Simulation summary

amorphous 1:4:1 indium-gallium-zinc oxide, In atom (neighbours O at 2.09, 2.13, 2.15, 2.20 and 2.28 Å; nearest metal Zn at 3.10 Å; 7.05 Å from the defect) at an O vacancy holding one H (charge 0; as H on metal; the missing O was bonded to 1 In and 3 Ga; nearest metals Ga at 1.8 Å, Ga at 2.0 Å, Ga at 2.4 Å, In at 2.5 Å and Ga at 3.3 Å); DFT (r2SCAN) (remark: a learned potential made the glass; this form is never the stable one in HSE06); net s spin on the atom (in its PAW sphere) 0.005 electrons; net p spin on the atom (in its PAW sphere) 0.003 electrons; net d spin on the atom (in its PAW sphere) 0.000 electrons
amorphous In-Zn oxide (In:Zn = 2:1), In atom (neighbours O at 2.02, 2.05, 2.09 and 2.13 Å; nearest metal In at 3.22 Å; 2.42 Å from the defect) at an O vacancy (charge +2; the missing O was bonded to 3 In; nearest metals In at 2.2 Å, In at 2.4 Å, In at 2.6 Å, In at 3.2 Å and Zn at 3.3 Å); r2SCAN ΔSCF (remark: not checked against measurements; a learned potential made the glass; without the cell's charged background, about 0.2 eV higher per unit of positive charge); core-level In 3d binding-energy shift (relative to its element's mean in the defect-free film) 0.40 eV
dissociation step CNH(ad) → NH(ad) + C(ad) on a C54-TiSi$_{2}$(131) slab terminated by Si and Ti atoms (lattice constants a < b < c); optB88-vdW//rev-vdW-DF2 (remark: the same calculation in rev-vdW-DF2 missed its lab check); activation barrier from the adsorbed reactant 1.20 eV
Si-O bond breaking by NH$_{3}$ in the water-solvated Si(OSiH$_{3}$)$_{2}$(CH$_{3}$)-OSiH$_{3}$ cluster model of a low-permittivity organosilicate, 3 added explicit waters, c(etchant) = 1 mol/L, along the associative path; LC-ωPBE-D3(BJ)/SMD//B3LYP-D4 (remark: this method missed its lab check); Gibbs energy barrier at 25 °C (largest rise from the reactants or any minimum reached first) 134.0 kJ/mol; log10 of the Eyring rate per bond in s⁻¹ (25 °C, 1 mol/L of etchant) -10.7
bare Ir(111), surface Ir atom (bonded to 9 Ir, and to Br of the adsorbate; level with the adsorbate-free surface's top heavy atom; one of 3 alike) beside reacted HBr (split into Br (on Ir) and H (on Ir)), coverage 0.98 per nm²; r2SCAN on r2SCAN+rVV10 geometries (remark: other products may be lower); Bader charge of Ir (ground state) 0.01 e; Bader charge of Ir (with the core hole, counting its charge) -0.14 e
Ir$_{4}$Sn$_{4}$Sr$_{3}$ (I$\bar{4}$3m, #217), relaxed using the r2SCAN functional; r2SCAN + Boltzmann transport with a constant mean free path (remark: not checked against measurements); transverse orbital magnetoresistance Δρ/ρ (averaged over three axes, with field times mean free path at 100 T nm) 2.2 %; transverse orbital magnetoresistance Δρ/ρ (averaged over three axes, with field times mean free path at 1000 T nm) 74 %; longitudinal orbital magnetoresistance Δρ/ρ (averaged over three axes, with field times mean free path at 100 T nm) 1.5 %; longitudinal orbital magnetoresistance Δρ/ρ (averaged over three axes, with field times mean free path at 1000 T nm) 27 %
non-crystalline HfO$_{2}$ with 6.7 surface OH groups per square nanometer, full inhibitor layer of trimethylamine (bound by NMe3 → NMe3*), 1.19 nm² slab cell, inhibitor loading 1.7 molecules/nm²; r2SCAN+rVV10 (remark: one more molecule would fit; one patch of a glass that a learned potential made; this layer may not form); highest occupied level of the slab (relative to vacuum) -5.06 eV; lowest unoccupied level of the slab (relative to vacuum) -0.74 eV
gas-phase reaction AlBr2 → AlBr + Br; a collision-limit estimate on PBE0-D3(BJ) (remark: not checked against measurements); log10 of an upper bound on the high-pressure rate constant in s⁻¹ (200 °C) -11.6; log10 of an upper bound on the high-pressure rate constant in s⁻¹ (300 °C) -7.0; log10 of an upper bound on the high-pressure rate constant in s⁻¹ (400 °C) -3.7
hydroxylated monoclinic ZrO$_{2}$($\bar{1}$11) with 4.5 bridging OH nm⁻², reaction [C4H9S]* + MoCl5 → Cl* + [C4H9S]MoCl4 at a full inhibitor layer of butanethiol (bound by BuSH + OH* → C4H9S* + H2O; 3.0 per nm²), 1.33 nm² supercell, gas pressure 10 Pa; transition-state theory on HSE06-D3(BJ)//r2SCAN+rVV10 (remark: not checked against measurements; in the adsorbed product the ligand only bridges to the surface; with estimated vibrations); Arrhenius activation energy of desorption of the gaseous product (400 °C) 2.03 eV; log10 of the rate constant of desorption of the gaseous product in s⁻¹ (400 °C) 4.4
amorphous Al2O3 with 7.2 OH per nm², reaction OH* + EtOH → OEt* + H2O (EtOH = ethanol), 1.11 nm² cell, gas at 10 Pa; transition-state theory on ωB97M-V//r2SCAN+rVV10 (remark: not checked against measurements; one patch of a glass that a learned potential made; the slab has a lower form); Arrhenius activation energy of desorption of the gaseous product (250 °C) 0.37 eV; log10 of the rate constant of desorption of the gaseous product in s⁻¹ (250 °C) 12.7
gaseous AsH2Br, name: bromoarsine; ωB97M-V//ωB97X-D3(BJ); Br 4p share of the orbital emptied by vertical ionization 57 %; As 4p share of the orbital emptied by vertical ionization 27 %; As 4s share of the orbital emptied by vertical ionization 8 %; H 1s share of the orbital emptied by vertical ionization 7 %; root-mean-square radius of the orbital emptied by vertical ionization 1.9 Å
InGaZnO4 (P2/m), N on O's site, with its cations ordered, on the O site with 2 Ga + 2 Zn neighbours at a mean 1.99 Å, net spin 2 μB at charge +1 and 1 μB at charge 0, in a metastable form at charge 0; hybrid DFT (HSE06) (remark: one charge is never the lowest (negative U); such energies were too low in their lab check); vertical emission energy if radiative (electron capture at charge +1) 1.37 eV; vertical photoionization energy (electron release from charge 0) 2.96 eV; vertical emission energy if radiative (hole capture at charge 0) 0.06 eV; vertical photoionization energy (hole release from charge +1) 1.65 eV